LDA predicts that CoFe [R-3m] (remark: doubtful: it includes the strain energy of another functional's geometry) has a formation energy of 0.11 eV per atom.
LAK gives Rh$_5$La [#191] (remark: doubtful: it includes the strain energy of another functional's geometry) a formation energy of -0.30 eV per atom.
GGA-PBEsol gives InGe [#194] a formation energy of 0.22 eV per atom.
MS2 gives Ga$_5$Pb$_3$ [#21] (remark: doubtful: it includes the strain energy of another functional's geometry) a formation energy of 0.10 eV per atom.